a-SiO2 (4.1 OH/nm²), bis(ethylcyclopentadienyl)ruthenium adsorbed on a full inhibitor layer of (dimethylamino)dimethyl(octyl)silane (bound by SiMe2(nOct)(NMe2) + H* → SiC10H23* + C2H7N; 2.8 per nm²), less one molecule per cell,, 1.45 nm² supercell
functional: transition-state theory on optB88-vdW//r²SCAN+rVV10
remark: not checked against measurements; a better pose may have been missed; one patch of a glass that a learned potential made; the reference layer relaxed to a lower form; the slab has a lower form; with estimated vibrations
Arrhenius parameter Ea of molecular desorption at 250 °C: 1.09 eV
log10 of the first-order rate constant for molecular desorption in s⁻¹ at 150 °C: 5.2
log10 of the first-order rate constant for molecular desorption in s⁻¹ at 250 °C: 7.7
log10 of the first-order rate constant for molecular desorption in s⁻¹ at 350 °C: 9.4

pristine W(110), SiH2I2 adsorbed on a full inhibitor layer of aniline (bound by aniline → C6H6N* + ½ H2; 2.7 per nm²), less one molecule per cell,, 1.48 nm² supercell
functional: transition-state theory on r²SCAN+rVV10
remark: not checked against measurements; with estimated vibrations
Arrhenius parameter Ea of molecular desorption at 400 °C: 3.83 eV
lg(A/s⁻¹) for desorption of the undissociated molecule, T = 400 °C: 17.3
log10 of the first-order rate constant for molecular desorption in s⁻¹ at 250 °C: -19.6
log10 of the first-order rate constant for molecular desorption in s⁻¹ at 400 °C: -11.4
log10 of the first-order rate constant for molecular desorption in s⁻¹ at 550 °C: -6.2

amorphous Si3N4 with surface densities of 4.3 NH2 and 4.3 NH per nm², dicobalt hexacarbonyl tert-butylacetylene adsorbed, 1.16 nm² supercell
functional: transition-state theory on ωB97M-V//r²SCAN+rVV10
remark: not checked against measurements; a lower, reacted state exists; its electronic state is in doubt; one patch of a glass that a learned potential made; the slab has a lower form
Arrhenius parameter Ea of molecular desorption at 250 °C: 0.91 eV
log10 of the first-order rate constant for molecular desorption in s⁻¹ at 150 °C: 7.9
log10 of the first-order rate constant for molecular desorption in s⁻¹ at 250 °C: 10.0
log10 of the first-order rate constant for molecular desorption in s⁻¹ at 350 °C: 11.4
log10 of the first-order rate constant for molecular desorption in s⁻¹ at 450 °C: 12.4

0.50 ML O/Mo(110) in the (2×1) phase (3-fold hollow sites), bis(ethylcyclopentadienyl)ruthenium adsorbed on a full inhibitor layer of aniline (bound by aniline → C6H6N* + ½ H2; 3.9 per nm²), less one molecule per cell,, 1.82 nm² supercell
functional: transition-state theory on optB88-vdW//r²SCAN+rVV10
remark: not checked against measurements; with estimated vibrations
Arrhenius parameter Ea of molecular desorption at 250 °C: 0.86 eV
log10 of the first-order rate constant for molecular desorption in s⁻¹ at 150 °C: 8.0
log10 of the first-order rate constant for molecular desorption in s⁻¹ at 250 °C: 10.0
log10 of the first-order rate constant for molecular desorption in s⁻¹ at 350 °C: 11.3

pristine Ru(0001), bis(cyclopentadienyl)cobalt adsorbed on a full inhibitor layer of aniline (bound by aniline → C6H6N* + ½ H2; 1.9 per nm²), 1.57 nm² supercell
functional: transition-state theory on optB88-vdW//r²SCAN+rVV10
remark: not checked against measurements; with estimated vibrations
Arrhenius parameter Ea of molecular desorption at 250 °C: 1.02 eV
log10 of the first-order rate constant for molecular desorption in s⁻¹ at 150 °C: 4.3
log10 of the first-order rate constant for molecular desorption in s⁻¹ at 250 °C: 6.7
log10 of the first-order rate constant for molecular desorption in s⁻¹ at 350 °C: 8.2

uncovered cubic TaN(100) in a distorted form, pentakis(dimethylamido)tantalum adsorbed on a full inhibitor layer of bis(dimethylamino)dimethylsilane (bound by SiMe2(NMe2)2 → SiC4H12N* + C2H6N*; 1.3 per nm²), less one molecule per cell,, 1.54 nm² supercell
functional: transition-state theory on r²SCAN+rVV10
remark: not checked against measurements; its electronic state is in doubt; the ideal slab's distortion is peculiar to this cell; with estimated vibrations
Arrhenius parameter Ea of molecular desorption at 250 °C: 2.16 eV
lg(A/s⁻¹) for desorption of the undissociated molecule, T = 250 °C: 22.5
log10 of the first-order rate constant for molecular desorption in s⁻¹ at 150 °C: -3.2
log10 of the first-order rate constant for molecular desorption in s⁻¹ at 250 °C: 1.7
log10 of the first-order rate constant for molecular desorption in s⁻¹ at 350 °C: 5.1

bare W-terminated WC(0001), tetrakis(dimethylamido)hafnium adsorbed on a full inhibitor layer of (dimethylamino)trimethylsilane (bound by SiMe3(NMe2) → SiC4H12N* + CH3*; 1.1 per nm²), 0.88 nm² supercell
functional: transition-state theory on r²SCAN+rVV10
remark: not checked against measurements; with estimated vibrations
Arrhenius parameter Ea of molecular desorption at 250 °C: 0.91 eV
lg(A/s⁻¹) for desorption of the undissociated molecule, T = 250 °C: 19.1
log10 of the first-order rate constant for molecular desorption in s⁻¹ at 150 °C: 8.3
log10 of the first-order rate constant for molecular desorption in s⁻¹ at 250 °C: 10.4
log10 of the first-order rate constant for molecular desorption in s⁻¹ at 350 °C: 11.8

clean TiN(100) surface, tris(cyclopentadienyl)lanthanum adsorbed on a full inhibitor layer of butanethiol (bound by BuSH → C4H9S* + ½ H2; 5.6 per nm²), less one molecule per cell,, 1.78 nm² supercell
functional: transition-state theory on rev-vdW-DF2//r²SCAN+rVV10
remark: not checked against measurements; the reference layer relaxed to a lower form; with estimated vibrations
Arrhenius parameter Ea of molecular desorption at 250 °C: 0.81 eV
log10 of the first-order rate constant for molecular desorption in s⁻¹ at 150 °C: 8.3
log10 of the first-order rate constant for molecular desorption in s⁻¹ at 250 °C: 10.2
log10 of the first-order rate constant for molecular desorption in s⁻¹ at 350 °C: 11.4